1. NaCl-type Al₀.₆₇Sc₀.₃₃N with Ga substituting 33.3% of the cations, fully relaxed, single Sc₁₆Al₁₆Ga₁₆N₄₈ SQS: r2SCAN+rVV10 (remark: this method missed its lab check) energy relative to the wurtzite phase 238.5 meV per formula unit
2. the gas-phase dissociative ionization e⁻ + AlCl2(OCH2CF3) → AlCl2⁺ + OCH2CF3 + 2 e⁻: B2GP-PLYP-D3(BJ)//ωB97X-D3(BJ) (remark: not checked against measurements) thermochemical threshold Eth(0 K) 12.86 eV
3. exit-channel complex of the protolysis Ir(CH₂CHCH₂)(CO)₃(g) + HCl(g) → IrCl(CO)₃(g) + CH₃CHCH₂(g), spin multiplicity 1: r2SCAN-D4//ωB97X-D3(BJ) (remark: not checked against measurements) ΔH(298 K) relative to separated reactants -93.7 kJ mol⁻¹
4. hydroxylated m-ZrO₂(1̄11), bridging OH coverage 4.5 nm⁻², reaction [C4H8O]H* + Ru(EtCp)2 → [C4H8O]Ru(EtCp)* + EtCpH (Ru(EtCp)2 = bis(ethylcyclopentadienyl)ruthenium) at a full inhibitor layer of butanal (bound by butanal + H* → C4H9O*; 3.0 per nm²), in-plane cell area 1.33 nm²: optB88-vdW//r2SCAN+rVV10 (remark: not checked against measurements) ΔE, separated reactants → adsorbed products 0.75 eV
5. the reaction W((CH3)3CN)(N(CH3)2)2* → W((CH3)3CN)(N(CH3)2)* + N(CH3)2* on Si-terminated tetragonal WSi2(112): rev-vdW-DF2 (remark: this method puts whole depositions too far uphill) reaction energy for separately adsorbed reactants and products -0.59 eV
6. the gas-phase dissociative electron attachment e⁻ + PH2(NCO) → PH2 + NCO⁻: CCSD(T)//ωB97X-D3(BJ) (remark: not checked against measurements) thermochemical threshold Eth(0 K) -0.04 eV
7. B2 ScAg: LAK (remark: not checked against measurements) product of bulk resistivity and electron mean free path, ρ₀λ, for constant mean free path 9.53 ×10⁻¹⁶ Ω m²
8. Mo [Im-3m], Y on Mo's site: RPBE (remark: the same calculation in PBEsol missed its lab check) relaxation volume ΔV_rel 8.1 Å3, dE_f/dε for biaxial strain in the (110) plane, tension positive -141 meV/%, strain derivative of the defect formation energy under uniaxial tension along [100] -63 meV/%
9. Hf₀.₇₅Zr₀.₂₅O₂:Ba (Pca2₁, 3.12% cation-site substitution, 1.56% of O sites vacant for charge balance), zero stress, single Hf₂₃Zr₈BaO₆₃ SQS, single domain, axis 1 ∥ long axis, axis 3 ∥ P (fluorite reference): r2SCAN+rVV10 (remark: not checked against measurements) elastic constant C44 92 GPa, elastic constant C55 90 GPa, elastic constant C66 124 GPa
10. initially clean TiN(100) with 2.8 nm⁻² of N replaced, each by 3 Cl, 0.71 nm² slab cell: r2SCAN+rVV10 (remark: a rebuilt layer, which a real surface needn't reach) mean Bader charge on the unmodified surface, lifted Ti bonded to 4 added Cl 1.84 e, mean q_Bader(Ti) after modification, lifted surface Ti bonded to 4 added Cl atoms 1.79 e
11. GaN (wurtzite), Sr content 25% and Sn content 25% of cation sites, fully relaxed, single Ga₂₄Sr₁₂Sn₁₂N₄₈ SQS: DFT-LDA (remark: the same calculation in HSE06 missed its lab check) computed bandgap (counting any defect levels) 0.04 eV
12. two-dimensional SnSe monolayer with the SnS-type lattice, at -1% biaxial strain, uniform polarization reversal at fixed lattice, at the transition state: r2SCAN+rVV10 (remark: not checked against measurements) shortest Sn-Se bond distance (Sn coordination number 5) 2.68 Å, max d(Sn-Se) for CN(Sn) = 5 3.20 Å
13. pseudomorphic Mo on Au(100), 2 monolayers: r2SCAN+rVV10 work function Φ 4.38 eV, minimum first-layer–substrate Au distance 2.85 Å, Bader charge per atom in the first layer 0.44 e, magnitude of the Hirshfeld spin moment per top-layer atom 0.00 Bohr magnetons, top-layer d-band center, εd − EF -0.20 eV
14. monoclinic (P21/c) ZrO2 with La on 6.25% of the cation sites and compensating vacancies on 1.56% of the O sites, clamped to the polar phase's (001) plane at 0% biaxial strain, in its own lowest orientation, one quasi-random Zr30La2O63 cell: r²SCAN (remark: not checked against measurements) pseudocubic lattice parameter, shortest axis 5.099 Å, middle pseudocubic lattice parameter 5.317 Å, longest pseudocubic lattice constant 5.328 Å
15. fourth intermediate in the aqueous cleavage of the Si-N bond of Si(NH2)2-NH in the ring Si(NH2)2NH(SiH2NH)2 (a cluster model of silicon nitride) by water (helped by H3PO4), 3 further explicit waters, etchant at 1 mol/L, associative path; at this point: adduct: ωB97M-V/SMD//B3LYP-D4 Si-N Wiberg bond order (bond to the leaving group) 0.46, IAO atomic charge at the Si centre 1.73 e, IAO charge on the leaving N -0.96 e, new-bond Si–O Wiberg index 0.72
16. 4H-SiC(0001), with one H on each top Si atom, reaction Si-H* + SiMe3(NMe2) → Si-SiMe3* + HNMe2 (ligand exchange on a hydrogen-ended surface), in-plane supercell area 0.98 nm²: r2SCAN+rVV10 (remark: on the hexagonally stacked one of this polytype's two terraces) d(H–N) at the TS (bond formed) 1.02 Å, transition-state interatomic distance of the Si–Si bond made in the reaction 3.16 Å, R(Si-H) in the transition-state geometry, bond broken 3.04 Å, R(Si-N) in the transition-state geometry, bond broken 2.26 Å, lower bound on ν‡ (imaginary mode, absolute value) 100 1/cm
17. orthorhombic calcium monosilicide [Cmcm, #63], native silicon interstitial: RPBE (remark: the same calculation in r2SCAN missed its lab check on diffusion in compounds; a lower path may exist) Em (∥ a) 0.47 eV, diffusion activation energy Q along the a axis, defect formation plus migration, stoichiometric composition at 300 °C 2.82 eV, activation energy for migration along [010] 0.54 eV, activation energy for diffusion along b (formation + migration), stoichiometric crystal at 300 °C 2.89 eV, migration energy along the c axis 0.26 eV, activation enthalpy for diffusion parallel to c, ΔHf + ΔHm, at stoichiometry and 300 °C 2.61 eV
18. β-Si₃N₄(0001) with surface densities of 6.0 nm⁻² for OH and 6.0 nm⁻² for NH, ordered monolayer of the silanetriol C12H12O3Si (O-H* + R-Si(OH)3 → O-Si(OH)2R* + H2O, R = biphenyl-4-yl): optB88-vdW on rev-vdW-DF2 geometries (remark: this kind of calculation missed its lab check; the silanes aren't cross-linked) most favorable packing density by energy per molecule (2 or 4) 2.00 molecules/nm²
19. aqueous conversion of [Zn(C3H2O4)(H2O)4] (octahedral, singlet, ligand bound by 2 carboxyl O) to [Zn(C3H2O4)(H2O)5] (octahedral, singlet, ligand bound by 1 carboxyl O), balanced by liquid water; ligand, in any protonation state: malonate: LC-ωPBE-D3(BJ)/SMD//B3LYP-D4 with no outer waters (remark: not checked against measurements) standard-state Gibbs free energy change (25 °C) 32.4 kJ mol⁻¹
20. the reaction N2H4* + O* → NH2NH* + OH* on Ru(10-15): harmonic transition-state theory on optB88-vdW//rev-vdW-DF2 (remark: the same calculation in rev-vdW-DF2 missed its lab check on barriers; the barrier may be too low, as DFT didn't follow the whole path) log10 of the forward rate coefficient in s⁻¹ per surface site at 200 °C, for unit coverages of the reactants 6.5, log10 of the forward rate coefficient in s⁻¹ per surface site at 300 °C, for unit coverages of the reactants 7.5, log10 of the forward rate coefficient in s⁻¹ per surface site at 400 °C, for unit coverages of the reactants 8.2, log10 of the backward rate constant in site⁻¹ s⁻¹ at 300 °C and unit coverages 6.3
21. CoCl2(10-14), reaction Co* + 2 Cl* + 2 CH3OH(g) → Co vacancy + Co(OCH3)2(g) + 2 HCl(g) at a top Co atom (originally bonded to 5 Cl), 1.49 nm² cell: HSE06-D3(BJ)//r2SCAN+rVV10 (remark: r2SCAN+rVV10 missed its lab check on which materials etch) overall reaction energy, normalised to the number of atoms removed 4.70 eV
22. ZnO (wurtzite), Li content 25% and Sc content 25% of cation sites, cell and ions relaxed to zero stress, one Zn₂₄Li₁₂Sc₁₂O₄₈ SQS cell, single ferroelectric domain: HSE (remark: not checked against measurements) e33 2.61 C/m², e31 -0.42 C/m², e15 -0.23 C/m², effective thin-film piezoelectric coefficient e31,f -2.74 C/m²
23. w-Al₀.₆₇Sc₀.₃₃N with 18.8% Ge and 6.25% compensating vacancies on the cation sublattice, stress-free, one Al₂₀Sc₁₆Ge₉N₄₈ SQS, homogeneous ferroelectric reversal along the path through the layered-hexagonal nonpolar reference: r2SCAN+rVV10 average displacement of the anions with respect to the cations 0.973 Å, mean effective charge of an anion over its switching displacement -3.06 e
24. BH2 adsorbed on Rh(211): rev-vdW-DF2 sum of net atomic Bader charges over the adsorbate -0.03 e, ΔΦ upon adsorption (1 adsorbate per 1.07 nm²) 0.00 eV, wavenumber of the stiffest harmonic adsorbate mode 1685 1/cm
25. O-vacancy defect in low-density a-InGaZnO₄ (5.53 g cm⁻³), sample #8, 168 atoms: HSE06 (relaxed in HSE06) + transition-state theory with r2SCAN prefactors (remark: a learned potential made the glass; not checked against measurements) base-10 logarithm of the defect diffusivity in cm²/s at 100 °C, Fermi energy at the conduction band edge, with trapping at charge 0 -23.4, base-10 logarithm of the defect diffusivity in cm²/s at 200 °C, Fermi energy at the conduction band edge, with trapping at charge 0 -18.9, base-10 logarithm of the defect diffusivity in cm²/s at 300 °C, Fermi energy at the conduction band edge, with trapping at charge 0 -15.9, base-10 logarithm of the defect diffusivity in cm²/s at 400 °C, Fermi energy at the conduction band edge, with trapping at charge 0 -13.8
26. Ti adatom on Cu(110): transition-state theory on RPBE with r2SCAN+rVV10's prefactor (remark: the same calculation in r2SCAN+rVV10 missed its lab check on barriers; the adatom is metastable, as it's lower once it enters or rearranges the surface; the prefactor is assumed, and may be tenfold off) kex per path, adatom ↔ surface atom (T = 25 °C) 9.5e+10 s⁻¹
27. orthorhombic zirconium disilicide [Cmcm, #63], Si excess of 0.2 at.%: RPBE + transition-state theory with r2SCAN vibrations (remark: the same calculation in r2SCAN missed its lab check on diffusion in compounds; a lower path may exist) Ea of the net-transport (non-tracer) diffusivity of Si along a at 300 °C 2.71 eV, log₁₀ of the a-axis Si diffusivity for net mass transport (not the tracer diffusivity) in cm²/s at 100 °C -36.1, log₁₀ of the a-axis Si diffusivity for net mass transport (not the tracer diffusivity) in cm²/s at 300 °C -23.3, log₁₀ of the a-axis Si diffusivity for net mass transport (not the tracer diffusivity) in cm²/s at 400 °C -19.8
28. 2×1-reconstructed Si(100) with both atoms of each dimer terminated by one H apiece, HfI4 adsorbed, 1.18 nm² supercell, gas pressure 10 Pa: transition-state theory on rev-vdW-DF2//r2SCAN+rVV10 (remark: not checked against measurements) log₁₀ of the equilibrium fractional surface coverage of the undissociated molecule at 250 °C, reactions excluded -10.1
29. selenium–strontium neutral-atom pair in isolation, head-on impact, CM-frame energies, lowest electronic state obtained: scalar-relativistic MP2 (remark: not checked against measurements; less sure, as one determinant describes the pair poorly) distance of closest approach at 30 eV 1.445 Å
30. lone Cd atom on a substrate-free h-BN monolayer having a single vacancy at an B site: HSE06+rVV10 on r2SCAN+rVV10 geometries (remark: not checked against measurements; leaving the opening costs more) cross-layer diffusion barrier starting at the landing site 1.65 eV
31. hexagonal ZrPtAl [P6̄2c, #190], after r2SCAN structural relaxation: PBEsol + Boltzmann transport with a constant mean free path (remark: the same calculation in r2SCAN missed its lab check; so anisotropic that a polycrystal's value can lie far from the mean) 1/(e·abs(mean RH)) at 295 K 1.20 ×10²² cm⁻³, Hall mobility at 295 K normalized to a 1 nm mean free path 2.28 cm2/V·s
32. the gas-phase reaction Fe(Me-amd)3 + H2O → Fe(OH)(Me-amd)2 + HMe-amd, Me-amd: N,N'-dimethylacetamidinato: ωB97M(2)//PBE0-D3(BJ) (remark: not checked against measurements; a ground state's spin is unsure) ΔH_rxn at 298 K 14.6 kJ mol⁻¹